Calculated properties

| Compound | Space group | System | Functional | Remark | Result |
|---|---|---|---|---|---|
| trigonal Ge$_3$N$_4$ | P31c | - | r²SCAN | - | theoretical minimum direct band gap 2.818 eV |
| trigonal AlBN$_2$ | P3m1 | -3% biaxial strain in the (0001) plane | GGA-PBEsol | - | energy relative to the unstrained structure 29.28 meV atom⁻¹; average in-plane normal stress (+ tensile, − compressive) -20.08 GPa |
| hexagonal BiGa | P6$_3$/mmc | - | r²SCAN | - | theoretical band-gap energy 0.00 eV |
| tetragonal ordered Hf$_{0.5}$Ti$_{0.5}$Se$_2$ | P-4m2 | on the lattice of HfTiS4 | GGA-PBE | - | average nearest-neighbor distance ⟨d$_{NN}$⟩ 2.531 Å; mean distance between the selenium site and the 2 closest atoms 2.531 Å |
| VInP2Cl2 | No. 38 | - | vdW-DF2 | doubtful: it includes the strain energy of another functional's geometry | ΔE$_f$ -0.49 eV/atom |
| L11 CuNi | - | +2% biaxial strain in the (0001) plane | GGA-PBEsol | - | mean magnitude of the group velocity on the Fermi surface 3.319 10⁵ m/s; maximum local spin moment 0.101 μ_B; energy relative to the unstrained structure 9.839 meV atom⁻¹; average in-plane normal stress (+ tensile, − compressive) 7.164 GPa |
| trigonal Sb$_2$GaAs$_3$ | P3m1 | - | GGA-PBEsol | - | density of states within about 0.4 eV of the Fermi energy 0.304 states/eV per atom |
| ordered In$_{0.75}$Ga$_{0.25}$S | - | 2D slab, -0.5% biaxial strain in its plane | GGA-PBE | - | hole effective mass (harmonic mean over directions) 3.286 m_0 |
| orthorhombic ordered SnS$_{0.5}$Se$_{0.5}$ | Pmn2$_1$ | - | rev-vdW-DF2 | - | electron effective mass m* 0.17 m_0 |
| rhombohedral Pb$_7$S$_4$Se$_3$ | R-3m | R-3m order with 29% unlike pairs | GGA-PBE | - | cell parameter a 4.307 Å; lattice parameter c 73.87 Å; density ρ 7.620 g/cm^3; average nearest-neighbor distance ⟨d$_{NN}$⟩ 3.034 Å |
| rhombohedral ordered Mg$_{0.5}$Zn$_{0.5}$SnO$_3$ | R3 | - | HSE06@PBE | - | theoretical minimum direct band gap 3.897 eV |
| monoclinic ordered Ge$_{0.75}$Si$_{0.25}$ | P2$_1$/m | - | AM05 | - | theoretical band-gap energy 0.00 eV |
| orthorhombic SnSrO$_3$ | Pnma | - | PBE+D3(BJ) | - | electron effective mass m* 0.37 m_0 |
| trigonal Ge$_2$SbGaTe$_5$ | P3m1 | - | SCAN | doubtful: it includes the strain energy of another functional's geometry | ΔE$_f$ -0.07 eV/atom |
| tetragonal ordered SrHf$_{0.5}$Ti$_{0.5}$O$_3$ | P4/mmm | at 12 GPa | optB88-vdW | doubtful | hole effective mass (harmonic mean over directions) 1.164 m_0 |
| α-MoNa$_2$O$_4$ | - | -1% uniaxial strain along [001] | GGA-PBEsol | - | hole effective mass (harmonic mean over directions) 7.295 m_0; energy relative to the unstrained structure 0.345 meV atom⁻¹; axial stress under uniaxial loading (tensile positive) -0.927 GPa |
| rhombohedral GaScO$_3$ | R3c | on the lattice of ScAlO3 | HSE | - | theoretical minimum direct band gap 6.327 eV |
| WMoS2Te2 | P3m1 | - | HSE | - | theoretical band-gap energy 0.92 eV |
| chalcopyrite MgGeAs$_2$ | - | on the lattice of MgSiAs2 | r2SCAN+D3(BJ) | - | elastic Debye temperature θ$_D$ 293.0 K |
| Cd4SSeTe2 | P3m1 | - | HSE | - | theoretical band-gap energy 1.05 eV |
| rhombohedral TiCrCN | R3m | - | revTPSS | not the ground state | density of states within about 0.2 eV of the Fermi energy 0.511 states/eV per atom; mean magnitude of the group velocity on the Fermi surface 3.352 10⁵ m/s; electron spin polarization in an energy window around E$_F$ 42.31 %; maximum local spin moment 2.181 μ_B |
| Cd6HgTe7 | R3m | -1.5% uniaxial strain along [0001] | PET-OMat-S (machine-learned potential) | - | energy relative to the unstrained structure 1.140 meV atom⁻¹; axial stress under uniaxial loading (tensile positive) -0.687 GPa |
| Sn$_3$TaSe$_8$ | - | 2D slab, +2% biaxial strain in its plane | GGA-PBEsol | - | theoretical band-gap energy 0.00 eV |
| trigonal ordered InP$_{0.5}$As$_{0.5}$ | P3m1 | - | GGA-PBE | - | bulk elastic modulus 53 GPa |